Simulation summary

| Formula | System | Method | Result |
|---|---|---|---|
| first transition state in the aqueous cleavage of the Si-O bond of SiF2-O in the ring SiF2O(SiH2O)4 (a cluster model of SiO2) by HF2⁻ | 3 further explicit waters, etchant at 1 mol/L, associative path; at this point: Si-F forms | B3LYP-D4/C-PCM | Si–O distance to the leaving group 1.612 angstrom; imag. freq. (abs. value) 181 cm-1; incipient Si–F bond length 2.272 angstrom; angle between the incoming and leaving groups at the reaction center 82 deg |
| transition state 2 of the aqueous-phase Si(OSiH₃)₃-OH + H₂SO₄ reaction (Si–O scission, cluster model of SiO₂) | 3 further explicit waters, etchant at 1 mol/L, its parts already together, associative path; at this point: Si-O breaks and H transfer | B3LYP-D4/C-PCM | Si–O distance to the leaving group 2.206 angstrom; imag. freq. (abs. value) 85 cm-1 |
| first transition state in the aqueous cleavage of the Si-O bond of Si(OH)2F-OSiH3 (a cluster model of SiO2) by water (helped by NH4⁺) | 3 further explicit waters, etchant at 1 mol/L, associative path; at this point: Si-O forms | B3LYP-D4/C-PCM | Si–O distance to the leaving group 1.616 angstrom; imag. freq. (abs. value) 170 cm-1; incipient Si–O bond length 2.283 angstrom; angle between the incoming and leaving groups at the reaction center 83 deg |
| intermediate 2 of the SiF₃-OSi(OH)₂F + HF₂⁻ reaction in water (Si–O scission, cluster model of SiO₂) | 3 further explicit waters, etchant at 1 mol/L, associative path; at this point: adduct | B3LYP-D4/C-PCM | Si–O distance to the leaving group 1.758 angstrom |
| first transition structure for H₃O⁺-assisted scission of the Si-O bond of SiF₃-OSi(OSiH₃)₃, a molecular model of SiO₂, by HF in water | 3 further explicit waters, etchant at 1 mol/L, its parts already together, associative path; at this point: Si-F forms and H transfer | B3LYP-D4/C-PCM | Si–O distance to the leaving group 1.596 angstrom; imag. freq. (abs. value) 105 cm-1; incipient Si–F bond length 2.365 angstrom; angle between the incoming and leaving groups at the reaction center 80 deg |
| intermediate 2 of the SiF₃-OSi(OH)₃ + H₂PO₄⁻ reaction in water (Si–O scission, cluster model of SiO₂) | 3 further explicit waters, etchant at 1 mol/L, associative path; at this point: adduct | B3LYP-D4/C-PCM | Si–O distance to the leaving group 1.715 angstrom |
| the first transition state in the aqueous cleavage of the Si-O bond of Si(OH)2F-OSiH3 (a cluster model of SiO2) by water (helped by H2SO4) | 3 further explicit waters, etchant at 1 mol/L, its parts already together, associative path; at this point: Si-O forms | B3LYP-D4/C-PCM | Si–O distance to the leaving group 1.616 angstrom; imag. freq. (abs. value) 140 cm-1; incipient Si–O bond length 2.327 angstrom; angle between the incoming and leaving groups at the reaction center 80 deg |
| the third transition state in the aqueous cleavage of the Si-O bond of Si-OH at a corner of the cage Si4O6, whose other corners bear H (a cluster model of SiO2) by H3PO4 | 3 further explicit waters, etchant at 1 mol/L, associative path; at this point: Si-O breaks | B3LYP-D4/C-PCM | Si–O distance to the leaving group 2.433 angstrom; imag. freq. (abs. value) 104 cm-1 |
| gaseous Si(O)Me2⁻ | doublet, anion of: dimethyloxosilicon | ωB97X-D3(BJ) | Si–O distance 1.567 angstrom; distance from central Si to ligand C 1.922 angstrom; θ(C–Si–C) 103 deg; θ(C–Si–O) 115 deg |
| third intermediate in the aqueous cleavage of the Si-O bond of Si(OSiH3)(OH)2-OH (a cluster model of SiO2) by HF | 3 further explicit waters, etchant at 1 mol/L, associative path; at this point: adduct | B3LYP-D4/C-PCM | Si–O distance to the leaving group 1.861 angstrom; length of the new Si-F bond 1.714 angstrom; angle subtended at the central atom by the added group and the leaving group 179 deg |
| second transition state in the aqueous cleavage of the Si-O bond of Si(CH2NH2)(OH)2-OSiH3 (a cluster model of a low-k film or a silane's monolayer) by water (helped by H3PO4) | 3 further explicit waters, etchant at 1 mol/L, associative path; at this point: H transfer | B3LYP-D4/C-PCM | Si–O distance to the leaving group 1.785 angstrom; imag. freq. (abs. value) 614 cm-1 |
| aqueous Si-OH at a corner of the cube Si8O12, whose other corners bear H | before any attack on the bond shown by the dash | B3LYP-D4/C-PCM | Si–O distance to the leaving group 1.620 angstrom |
| the second transition state in the aqueous cleavage of the Si-O bond of Si(OH)F2-OSiH3 (a cluster model of SiO2) by two HF | 3 further explicit waters, etchant at 1 mol/L, its parts already together, associative path; at this point: 2 H transfers | B3LYP-D4/C-PCM | Si–O distance to the leaving group 1.804 angstrom; imag. freq. (abs. value) 489 cm-1 |
| first intermediate in the aqueous cleavage of the Si-O bond of Si(OH)3-OSn(OH)3 (a cluster model of a silicate of Sn) by water (helped by H3PO4) | 3 further explicit waters, etchant at 1 mol/L, associative path; at this point: adduct | B3LYP-D4/C-PCM | Si–O distance to the leaving group 1.645 angstrom |
| first transition state in the aqueous cleavage of the Si-O bond of Si(OH)2-O in the ring Si(OH)2O(SiH2O) (a cluster model of strained SiO2) by water (helped by H3PO4) | 3 further explicit waters, etchant at 1 mol/L, associative path; at this point: Si-O forms | B3LYP-D4/C-PCM | Si–O distance to the leaving group 1.697 angstrom; imag. freq. (abs. value) 97 cm-1; incipient Si–O bond length 2.401 angstrom; angle between the incoming and leaving groups at the reaction center 78 deg |
| third transition state in the aqueous cleavage of the Si-O bond of Si(OSiH3)2(OH)-OSiH3 (a cluster model of SiO2) by NH2OH (by its O) | 3 further explicit waters, etchant at 1 mol/L, associative path; at this point: Si-O breaks | B3LYP-D4/C-PCM | Si–O distance to the leaving group 2.196 angstrom; imag. freq. (abs. value) 94 cm-1 |